ZnCd$_{2}$S$_{2}$Se in #1 was studied in PBEsol0, where its computed E$_{gap}$ equals 1.94 eV.
Within DFT-r2SCAN, the gallium aluminum phosphide Ga$_{7}$AlP$_{8}$ in #160 is found to have a computed E$_{gap}$ of 1.84 eV.
Within DFT-HSE06, γ-CsPbI3 in Pnma is found to have a computed E$_{gap}$ of 3.25 eV.
Within DFT (LDA), the tin platinum sulfide SnPtS$_{4}$ in #156 ((1+1) SL) is found to have a computed E$_{gap}$ of 0.73 eV.
Within HISS, the indium gallium arsenide InGa$_{2}$As$_{3}$ in #12 is found to have a computed E$_{gap}$ of 0.88 eV.
Within DFT-HSE06, Na$_{2}$YBiTe$_{3}$Se in #6 ((010) in-plane biaxial strain of -1%) is found to have a computed E$_{gap}$ of 2.13 eV.
Within HSE06+D3(BJ), Ga$_{3}$Al$_{3}$TeSe$_{2}$S$_{3}$ in #157 ((0001)-plane biaxial strain: +2%, cell clamped out of plane) is found to have a computed E$_{gap}$ of 1.88 eV.
Within LDA+SOC, tetra-auricupride (AuCu) (uniaxial strain ε = -1% along [100]) is found to have a computed E$_{gap}$ of 0.00 eV.